Simulation summary

## GaMnFe₂ (F4̄3m, No. 216)
DFT-r2SCAN results
avg. Bader charge (Fe): -0.07 e
avg. Bader charge (Mn): 0.33 e
avg. Bader charge (Ga): -0.20 e

## Sr2Co2Ge2C (C2/m)
DFT-r2SCAN results
avg. Bader charge (Sr): 1.38 e
avg. Bader charge (Co): -0.11 e
avg. Bader charge (Ge): -0.72 e
avg. Bader charge (C): -1.09 e